First-principles data

1. Zr₂Rh₃Al₉ (No. 15): r2SCAN per-atom electron population of the occupied Zr(4d) states 3.2, DOS-weighted average of E − EF over occupied Zr 4d states -2.55 eV, per-atom electron population of the occupied Rh(4d) states 8.5, DOS-weighted average of E − EF over occupied Rh 4d states -3.74 eV, per-atom electron population of the occupied Al(3p) states 2.1, DOS-weighted average of E − EF over occupied Al 3p states -4.13 eV
2. YTa₂Fe₂ (No. 139): r2SCAN per-atom electron population of the occupied Y(4d) states 2.1, DOS-weighted average of E − EF over occupied Y 4d states -2.06 eV, per-atom electron population of the occupied Ta(5d) states 4.1, DOS-weighted average of E − EF over occupied Ta 5d states -2.06 eV, per-atom electron population of the occupied Fe(3d) states 6.9, DOS-weighted average of E − EF over occupied Fe 3d states -1.90 eV